Calculated properties

At the HSE06 (partly with r2SCAN force constants) + T-matrix and Boltzmann transport level, a P atom occupying an O lattice site in m-HfO$_{2}$ (threefold O site, charge -1, P relaxed off the site, no free-carrier scattering, 1e20 defects/cm³) (remark: the same calculation in r2SCAN missed its lab check on dopants that give free carriers; the defect's scattering is probably a little low; the host's anharmonic force constants fit less well than usual) shows a mean phonon relaxation rate due to defect scattering at 1.5 THz of 5.9 ns⁻¹, a mean phonon relaxation rate due to defect scattering at 2 THz of 37 ns⁻¹, a mean phonon relaxation rate due to defect scattering at 3 THz of 86 ns⁻¹, a mean phonon relaxation rate due to defect scattering at 4 THz of 83 ns⁻¹, a mean phonon relaxation rate due to defect scattering at 6 THz of 130 ns⁻¹ and a mean phonon relaxation rate due to defect scattering at 8 THz of 140 ns⁻¹. At the r2SCAN + T-matrix and Boltzmann transport level, a Mn atom occupying an In lattice site in bixbyite In$_{2}$O$_{3}$ (C2-symmetric In site, charge +1, 3 unpaired electrons, no free-carrier scattering, 1e20 defects/cm³) (remark: this method missed its lab check on dopants that give free carriers; the defect's scattering is probably a little low; leaves out scattering by the defect's spin or reorientation) shows a mean phonon relaxation rate due to defect scattering at 0.5 THz of 0.017 ns⁻¹, a mean phonon relaxation rate due to defect scattering at 1 THz of 0.27 ns⁻¹, a mean phonon relaxation rate due to defect scattering at 1.5 THz of 1.4 ns⁻¹, a mean phonon relaxation rate due to defect scattering at 2 THz of 4.7 ns⁻¹, a mean phonon relaxation rate due to defect scattering at 3 THz of 36 ns⁻¹ and a mean phonon relaxation rate due to defect scattering at 4 THz of 52 ns⁻¹. According to HSE06 (partly with r2SCAN force constants) + T-matrix and Boltzmann transport, an Al atom occupying a Zn lattice site in cubic ZnTe (charge +1, no free-carrier scattering, 1e20 defects/cm³) (remark: the same calculation in r2SCAN missed its lab check on dopants that give free carriers; the defect's scattering is probably a little low) has a mean phonon relaxation rate due to defect scattering at 0.5 THz of 0.023 ns⁻¹, a mean phonon relaxation rate due to defect scattering at 1 THz of 0.56 ns⁻¹, a mean phonon relaxation rate due to defect scattering at 1.5 THz of 7.9 ns⁻¹ and a mean phonon relaxation rate due to defect scattering at 2 THz of 31 ns⁻¹. At the r2SCAN + T-matrix and Boltzmann transport level, W on Si's site in 3C-SiC (space group F-43m) (charge +1, 1 unpaired electron, no free-carrier scattering, 1e20 defects/cm³) (remark: this method missed its lab check on dopants that give free carriers; the defect's scattering is probably a little low; leaves out scattering by the defect's spin or reorientation; the force constants are rough) shows a mean phonon relaxation rate due to defect scattering at 2 THz of 5.3 ns⁻¹, a mean phonon relaxation rate due to defect scattering at 3 THz of 210 ns⁻¹, a mean phonon relaxation rate due to defect scattering at 4 THz of 430 ns⁻¹, a mean phonon relaxation rate due to defect scattering at 6 THz of 200 ns⁻¹, a mean phonon relaxation rate due to defect scattering at 8 THz of 100 ns⁻¹ and a mean phonon relaxation rate due to defect scattering at 12 THz of 94 ns⁻¹. According to PBEsol (partly with r2SCAN force constants) + T-matrix and Boltzmann transport, Ni on Ga's site in α-Ga2O3 (space group R-3c) (charge -1, 2 unpaired electrons, no free-carrier scattering, 1e20 defects/cm³) (remark: the same calculation in r2SCAN missed its lab check on dopants that give free carriers; the defect's scattering is probably a little low; leaves out scattering by the defect's spin or reorientation) has a mean phonon relaxation rate due to defect scattering at 1.5 THz of 0.11 ns⁻¹, a mean phonon relaxation rate due to defect scattering at 2 THz of 0.40 ns⁻¹, a mean phonon relaxation rate due to defect scattering at 3 THz of 3.4 ns⁻¹, a mean phonon relaxation rate due to defect scattering at 4 THz of 18 ns⁻¹, a mean phonon relaxation rate due to defect scattering at 6 THz of 20 ns⁻¹ and a mean phonon relaxation rate due to defect scattering at 8 THz of 24 ns⁻¹. At the r2SCAN + T-matrix and Boltzmann transport level, Cr on C's site in C (space group Fd-3m) (charge -1, 1 unpaired electron, no free-carrier scattering, 1e20 defects/cm³) (remark: this method missed its lab check on dopants that give free carriers; leaves out scattering by the defect's spin or reorientation; rough, as its electronic state depends on the k-points) shows a mean phonon relaxation rate due to defect scattering at 4 THz of 1.3 ns⁻¹, a mean phonon relaxation rate due to defect scattering at 6 THz of 22 ns⁻¹, a mean phonon relaxation rate due to defect scattering at 8 THz of 580 ns⁻¹, a mean phonon relaxation rate due to defect scattering at 12 THz of 76 ns⁻¹, a mean phonon relaxation rate due to defect scattering at 16 THz of 150 ns⁻¹ and a mean phonon relaxation rate due to defect scattering at 24 THz of 110 ns⁻¹. According to PBEsol (partly with r2SCAN force constants) + T-matrix and Boltzmann transport, an Ir atom occupying a Ga lattice site in ZB GaAs (neutral, 1e20 defects/cm³) (remark: the same calculation in r2SCAN missed its lab check; rough, as its electronic state depends on the k-points; the force constants are rough; sensitive to a small gap between the defect's levels) has a mean phonon relaxation rate due to defect scattering at 0.5 THz of 0.89 ns⁻¹, a mean phonon relaxation rate due to defect scattering at 1 THz of 160 ns⁻¹, a mean phonon relaxation rate due to defect scattering at 1.5 THz of 81 ns⁻¹, a mean phonon relaxation rate due to defect scattering at 2 THz of 68 ns⁻¹, a mean phonon relaxation rate due to defect scattering at 3 THz of 47 ns⁻¹ and a mean phonon relaxation rate due to defect scattering at 4 THz of 45 ns⁻¹. According to r2SCAN + T-matrix and Boltzmann transport, As on O's site in rutile SnO2 (space group P42/mnm) (charge +5, As relaxed off the site, like an interstitial beside a vacancy, no free-carrier scattering, 1e20 defects/cm³) (remark: this method missed its lab check on dopants that give free carriers; the defect's scattering is probably a little low; its structure depends on the supercell's size) has a mean phonon relaxation rate due to defect scattering at 1.5 THz of 18 ns⁻¹, a mean phonon relaxation rate due to defect scattering at 2 THz of 140 ns⁻¹, a mean phonon relaxation rate due to defect scattering at 3 THz of 220 ns⁻¹, a mean phonon relaxation rate due to defect scattering at 4 THz of 220 ns⁻¹, a mean phonon relaxation rate due to defect scattering at 6 THz of 240 ns⁻¹ and a mean phonon relaxation rate due to defect scattering at 8 THz of 240 ns⁻¹. According to PBEsol (partly with r2SCAN force constants) + T-matrix and Boltzmann transport, a W atom occupying a Ga lattice site in ZnInGaO$_{4}$ (space group R3m, rhombohedral) (ordered model, charge +3, no free-carrier scattering, 1e20 defects/cm³) (remark: the same calculation in r2SCAN missed its lab check on dopants that give free carriers; the defect's scattering is probably a little low; the real, disordered material conducts heat much less well) has a mean phonon relaxation rate due to defect scattering at 2 THz of 38 ns⁻¹. According to HSE06 (partly with r2SCAN force constants) + T-matrix and Boltzmann transport, an In atom occupying a Zr lattice site in baddeleyite (ZrO$_{2}$) (charge -1, no free-carrier scattering, 1e20 defects/cm³) (remark: the same calculation in r2SCAN missed its lab check on dopants that give free carriers; the defect's scattering is probably a little low; the host's anharmonic force constants fit less well than usual) has a mean phonon relaxation rate due to defect scattering at 3 THz of 27 ns⁻¹, a mean phonon relaxation rate due to defect scattering at 4 THz of 47 ns⁻¹ and a mean phonon relaxation rate due to defect scattering at 6 THz of 39 ns⁻¹. At the r2SCAN + T-matrix and Boltzmann transport level, a Fe interstitial defect in rocksalt MgO (charge +3, 5 unpaired electrons, no free-carrier scattering, 1e20 defects/cm³) (remark: this method missed its lab check on dopants that give free carriers; the defect's scattering is probably a little low; leaves out scattering by the defect's spin or reorientation) shows a mean phonon relaxation rate due to defect scattering at 2 THz of 370 ns⁻¹, a mean phonon relaxation rate due to defect scattering at 3 THz of 1100 ns⁻¹, a mean phonon relaxation rate due to defect scattering at 4 THz of 390 ns⁻¹, a mean phonon relaxation rate due to defect scattering at 6 THz of 330 ns⁻¹, a mean phonon relaxation rate due to defect scattering at 8 THz of 250 ns⁻¹ and a mean phonon relaxation rate due to defect scattering at 12 THz of 340 ns⁻¹. According to PBEsol (partly with r2SCAN force constants) + T-matrix and Boltzmann transport, a Ta interstitial defect in Si-I (charge +2, 3 unpaired electrons, no free-carrier scattering, 1e20 defects/cm³) (remark: the same calculation in r2SCAN missed its lab check on dopants that give free carriers; leaves out scattering by the defect's spin or reorientation) has a mean phonon relaxation rate due to defect scattering at 1 THz of 1.7 ns⁻¹, a mean phonon relaxation rate due to defect scattering at 1.5 THz of 12 ns⁻¹, a mean phonon relaxation rate due to defect scattering at 2 THz of 65 ns⁻¹, a mean phonon relaxation rate due to defect scattering at 3 THz of 210 ns⁻¹, a mean phonon relaxation rate due to defect scattering at 4 THz of 160 ns⁻¹ and a mean phonon relaxation rate due to defect scattering at 6 THz of 200 ns⁻¹. According to HSE06 (partly with r2SCAN force constants) + T-matrix and Boltzmann transport, a Mn interstitial defect in α-Al$_{2}$O$_{3}$ (charge +3, 2 unpaired electrons, no free-carrier scattering, 1e20 defects/cm³) (remark: the same calculation in r2SCAN missed its lab check on dopants that give free carriers; the defect's scattering is probably a little low; leaves out scattering by the defect's spin or reorientation) has a mean phonon relaxation rate due to defect scattering at 2 THz of 2.7 ns⁻¹, a mean phonon relaxation rate due to defect scattering at 3 THz of 14 ns⁻¹, a mean phonon relaxation rate due to defect scattering at 4 THz of 48 ns⁻¹, a mean phonon relaxation rate due to defect scattering at 6 THz of 310 ns⁻¹, a mean phonon relaxation rate due to defect scattering at 8 THz of 240 ns⁻¹ and a mean phonon relaxation rate due to defect scattering at 12 THz of 250 ns⁻¹. According to PBEsol (partly with r2SCAN force constants) + T-matrix and Boltzmann transport, a C atom occupying a N lattice site in w-AlN (charge +5, C relaxed off the site, like an interstitial beside a vacancy, no free-carrier scattering, 1e20 defects/cm³) (remark: the same calculation in r2SCAN missed its lab check on dopants that give free carriers; the defect's scattering is probably a little low) has a mean phonon relaxation rate due to defect scattering at 2 THz of 3.9 ns⁻¹, a mean phonon relaxation rate due to defect scattering at 3 THz of 25 ns⁻¹, a mean phonon relaxation rate due to defect scattering at 4 THz of 120 ns⁻¹, a mean phonon relaxation rate due to defect scattering at 6 THz of 410 ns⁻¹, a mean phonon relaxation rate due to defect scattering at 8 THz of 300 ns⁻¹ and a mean phonon relaxation rate due to defect scattering at 12 THz of 240 ns⁻¹. According to r2SCAN + T-matrix and Boltzmann transport, a Ni atom occupying an Al lattice site in cubic AlAs (neutral, 3 unpaired electrons, 1e20 defects/cm³) (remark: this method missed its lab check; leaves out scattering by the defect's spin or reorientation) has a mean phonon relaxation rate due to defect scattering at 0.5 THz of 0.0092 ns⁻¹, a mean phonon relaxation rate due to defect scattering at 1 THz of 0.15 ns⁻¹, a mean phonon relaxation rate due to defect scattering at 1.5 THz of 0.83 ns⁻¹, a mean phonon relaxation rate due to defect scattering at 2 THz of 3.9 ns⁻¹, a mean phonon relaxation rate due to defect scattering at 3 THz of 35 ns⁻¹ and a mean phonon relaxation rate due to defect scattering at 4 THz of 38 ns⁻¹. At the r2SCAN + T-matrix and Boltzmann transport level, Zr on Al's site in AlSb (space group F-43m) (charge +1, no free-carrier scattering, 1e20 defects/cm³) (remark: this method missed its lab check on dopants that give free carriers; the defect's scattering is probably a little low) shows a mean phonon relaxation rate due to defect scattering at 0.5 THz of 0.20 ns⁻¹, a mean phonon relaxation rate due to defect scattering at 1 THz of 5.4 ns⁻¹, a mean phonon relaxation rate due to defect scattering at 1.5 THz of 140 ns⁻¹, a mean phonon relaxation rate due to defect scattering at 2 THz of 84 ns⁻¹ and a mean phonon relaxation rate due to defect scattering at 3 THz of 51 ns⁻¹. At the HSE06 (partly with r2SCAN force constants) + T-matrix and Boltzmann transport level, a H atom occupying a P lattice site in c-BP (charge +2, H relaxed off the site, no free-carrier scattering, 1e20 defects/cm³) (remark: the same calculation in r2SCAN missed its lab check on dopants that give free carriers; from a small supercell, whose images affect the defect strongly) shows a mean phonon relaxation rate due to defect scattering at 1.5 THz of 0.40 ns⁻¹, a mean phonon relaxation rate due to defect scattering at 2 THz of 1.3 ns⁻¹, a mean phonon relaxation rate due to defect scattering at 3 THz of 6.7 ns⁻¹, a mean phonon relaxation rate due to defect scattering at 4 THz of 23 ns⁻¹, a mean phonon relaxation rate due to defect scattering at 6 THz of 150 ns⁻¹ and a mean phonon relaxation rate due to defect scattering at 8 THz of 210 ns⁻¹.